DD-PBE0 on r2SCAN geometries run on an extra Cu atom in amorphous SiOCN with 11% H, charge -1, Fermi level at mid-gap, mean over cells' lowest sites (remark: not checked against measurements; the glass is a bond-switching model) finished: formation energy with μ_Cu set to the energy of an isolated Cu atom = -0.62 eV
optB86b-vdW on r2SCAN geometries run on V2AlC [P6_3/mmc], Co dopant on a C site (remark: not checked against measurements) finished: solution energy of Co relative to bulk Co and diamond = 4.35 eV
PBEsol on r2SCAN geometries run on rhodium interstitial in amorphous Ru37Ta37N26, largest interstitial voids as initial sites, relaxed, arithmetic mean over sites (remark: not checked against measurements; a learned potential made the glass) finished: insertion energy relative to bulk Rh = 0.60 eV
r2SCAN on r2SCAN+rVV10 geometries run on organosilicate glass (SiCOH) with two methyl groups to three Si (modelled as Si27C18O45H54), one NO molecule, at one cell's lowest site, centred 3.09 Å from the nearest atom of the undisturbed glass, closest contact O to H 2.63 Å (remark: not checked against measurements; the glass is a bond-switching model; the search can miss sites where the gas takes an electron or reacts) finished: solution energy E_sol (gas-phase reference, negative = bound) = -0.13 eV
r2SCAN+rVV10 on r2SCAN geometries run on an extra Sr atom in hydrogenated amorphous silicon carbonitride (SiCN:H) with 39% H, charge 0, mean over cells' lowest sites (remark: not checked against measurements; the glass is a bond-switching model) finished: insertion energy relative to bulk Sr = -1.24 eV, formation energy with μ_Sr set to the energy of an isolated Sr atom = -3.21 eV
RPBE on rescaled r2SCAN geometries run on Rh [Fm-3m], P trapped at a vacancy, P next to 12 Rh, including the vacancy's formation, P taken from P2 gas (remark: not checked against measurements; it has a very soft mode at the vacancy, so its vibrations are rough) finished: impurity solution energy after r2SCAN zero-point correction = -0.88 eV
RPBE on r2SCAN geometries run on NiAl [Pm-3m], Mg dopant on an Al site (remark: not checked against measurements) finished: solution energy of Mg relative to bulk Mg and bulk Al = 0.91 eV
r2SCAN run on Ti2AlC [P6_3/mmc], B bound to the Ti vacancy, B uptake from B2H6 with H2 evolution, at a site bordered by 3 C, counting the cost of creating the vacancy by moving one Ti to its elemental phase (remark: not checked against measurements) finished: solution energy without ZPE correction = 4.14 eV, solution energy E_sol including zero-point energy = 3.81 eV
r2SCAN run on CoSi2 [Fm-3m], W interstitial defect (remark: not checked against measurements) finished: E_sol(W) vs. bulk W = 0.81 eV
r2SCAN on r2SCAN+rVV10 geometries run on H-free amorphous silicon oxycarbide with 9 at.% C (Si42C10O64 model), one CO molecule, energetically preferred site in one glass model, centered 3.19 Å from the nearest atom of the unperturbed network, closest approach C–O at 3.03 Å (remark: not checked against measurements; the glass is a bond-switching model; for the intact gas, which may also react with the glass) finished: solution energy E_sol (gas-phase reference, negative = bound) = -0.14 eV
PBEsol on rescaled r2SCAN geometries run on Mo3Al [Pm-3n], Cl bound to the Al vacancy, Cl adjacent to 11 Mo, relative to the defect-free crystal and gas-phase Cl2, pure Al as reservoir for the removed Al (remark: not checked against measurements) finished: solution energy without ZPE correction = 4.13 eV, impurity solution energy after r2SCAN zero-point correction = 4.14 eV
RPBE on r2SCAN geometries run on Al3Sc [Pm-3m], Ta dopant on a Sc site (remark: not checked against measurements) finished: solution energy of Ta relative to bulk Ta and bulk Sc = 1.04 eV
RPBE on r2SCAN geometries run on IrO2 [P4_2/mnm], Al dopant on an O site (remark: not checked against measurements) finished: Al impurity formation energy, referenced to bulk Al and O2 = 1.79 eV
RPBE on r2SCAN geometries run on an extra Ru atom in amorphous MoN, relaxed from the largest voids, mean over sites (remark: not checked against measurements; a learned potential made the glass) finished: insertion energy relative to bulk Ru = 1.03 eV
optB86b-vdW on r2SCAN geometries run on CuAl2 [I4/mcm], Ru dopant on an Al site, rich limits from the elemental reference phases or the onset of spontaneous vacancy formation, neglecting secondary compound phases (remark: not checked against measurements) finished: solution energy of Ru under Cu-rich conditions, relative to bulk Ru = 0.03 eV, solution energy of Ru under Al-rich conditions, relative to bulk Ru = 0.27 eV
PBE0-D3(BJ) on r2SCAN+rVV10 geometries run on hydrogenated amorphous silicon carbonitride (SiCN:H) with 21% H (modelled as Si46N32C26H28), one He atom, at one cell's lowest site, centred 2.52 Å from the nearest atom of the undisturbed glass, closest contact He to H 2.52 Å (remark: not checked against measurements; the glass is a bond-switching model) finished: solution energy E_sol (gas-phase reference, negative = bound) = -0.03 eV
DD-PBE0 on r2SCAN geometries run on ruthenium interstitial in amorphous Hf2Si2O5N2, net charge +2, Fermi energy at midgap, cell average over ground-state sites (remark: not checked against measurements; a learned potential made the glass) finished: formation energy with μ_Ru set to the energy of an isolated Ru atom = -3.02 eV
PBEsol on r2SCAN geometries run on tungsten interstitial in amorphous Pd78Cu6Si16, largest interstitial voids as initial sites, relaxed, arithmetic mean over sites (remark: not checked against measurements; a learned potential made the glass) finished: insertion energy relative to bulk W = 0.88 eV, saddle-point solution energy of the lowest-barrier hop vs. bulk W = 1.86 eV
r2SCAN+rVV10 run on PSG with a 1:8 P:Si atomic ratio (modeled as Si32P4O74), one triplet O2 molecule, energetically preferred site in one glass model, centered 3.27 Å from the nearest atom of the unperturbed network, closest approach O–O at 3.20 Å (remark: not checked against measurements; the glass is a bond-switching model; the search can miss sites where the gas takes an electron or reacts) finished: solution energy E_sol (gas-phase reference, negative = bound) = -0.30 eV, ZPE correction to the solution energy = 0.02 eV
PBEsol on rescaled r2SCAN geometries run on Ta2N [P-31m], O interstitial defect, lowest-energy site, O referenced to gas-phase O2 (remark: not checked against measurements) finished: solution energy without ZPE correction = -1.80 eV, impurity solution energy after r2SCAN zero-point correction = -1.77 eV
PBE0-D3(BJ) on r2SCAN+rVV10 geometries run on hydrogenated amorphous silicon carbide (a-SiC:H, 42 at.% H, Si40C44H60 cell), one triplet O2 molecule, energetically preferred site in one glass model, centered 2.24 Å from the nearest atom of the unperturbed network, closest approach O–H at 2.42 Å (remark: not checked against measurements; the glass is a bond-switching model; the search can miss sites where the gas takes an electron or reacts) finished: solution energy E_sol (gas-phase reference, negative = bound) = -0.01 eV
PBEsol on rescaled RPBE geometries run on Co [P63/mmc], interstitial O, ferromagnetic, most stable site, O next to 6 Co, O taken from H2O with release of H2 (remark: the same calculation in RPBE missed its lab check on heats of solution) finished: solution energy without ZPE correction = 2.52 eV, solution energy including RPBE zero-point energy = 2.30 eV
r2SCAN+rVV10 on r2SCAN geometries run on an extra Zn atom in porous organosilicate glass (SiCOH) with two methyl groups to three Si, charge +1, Fermi level at mid-gap, mean over cells' lowest sites (remark: not checked against measurements; the glass is a bond-switching model) finished: insertion energy relative to bulk Zn = 2.47 eV, formation energy with μ_Zn set to the energy of an isolated Zn atom = 0.78 eV
r2SCAN+rVV10 on rescaled r2SCAN geometries run on WN [Pm-3m], F trapped at a vacancy of N, F next to 4 W and 8 N, including the vacancy's formation, F taken from HF with release of H2, removed N referred to the pure element (remark: not checked against measurements) finished: solution energy without ZPE correction = 1.51 eV, impurity solution energy after r2SCAN zero-point correction = 1.46 eV
r2SCAN+rVV10 on r2SCAN geometries run on additional La atom in organosilicate glass (SiCOH) containing one CH3 group for every three Si, total cell charge 0, mean over cells of the lowest-energy site (remark: not checked against measurements; the glass is a bond-switching model) finished: insertion energy relative to bulk La = 0.41 eV, formation energy with μ_La set to the energy of an isolated La atom = -3.80 eV
RPBE on r2SCAN geometries run on Ti5Si3 [P63/mcm], interstitial Ta (remark: not checked against measurements; it pushes an atom of Ti off its site) finished: E_sol(Ta) vs. bulk Ta = 2.87 eV
r2SCAN run on added Mo atom in organosilicate glass (SiCOH), methyl-to-silicon ratio 2:3, net charge +1, Fermi energy at midgap, cell average over ground-state sites (remark: not checked against measurements; the glass is a bond-switching model) finished: insertion energy relative to bulk Mo = 4.29 eV, formation energy with μ_Mo set to the energy of an isolated Mo atom = -1.33 eV
PBEsol on r2SCAN geometries run on WC [P-6m2], Cu dopant on a W site, rich limits from the elemental reference phases or the onset of spontaneous vacancy formation, neglecting secondary compound phases (remark: not checked against measurements) finished: solution energy of Cu under W-rich conditions, relative to bulk Cu = 4.66 eV, solution energy of Cu under C-rich conditions, relative to bulk Cu = 4.17 eV
r2SCAN run on Nb2N [P-31m], Cu dopant on a Nb site (remark: not checked against measurements) finished: solution energy of Cu relative to bulk Cu and bulk Nb = 2.63 eV
RPBE on r2SCAN geometries run on ZrB2 [P6/mmm], Ni interstitial defect (remark: not checked against measurements; may not be converged with the cell's size; it pushes an atom of B off its site) finished: E_sol(Ni) vs. bulk Ni = 5.55 eV
r2SCAN run on RhAl [Pm-3m], H interstitial defect, lowest-energy site, H coordinated by 2 Rh, relative to gas-phase H2 (remark: not checked against measurements) finished: solution energy without ZPE correction = 1.41 eV, solution energy E_sol including zero-point energy = 1.45 eV
PBEsol on rescaled r2SCAN geometries run on Ti2CN [I41/amd], H trapped at a vacancy of N, H next to 6 Ti, including the vacancy's formation, H taken from H2 gas, removed N referred to the pure element (remark: not checked against measurements) finished: solution energy without ZPE correction = 2.11 eV, impurity solution energy after r2SCAN zero-point correction = 2.13 eV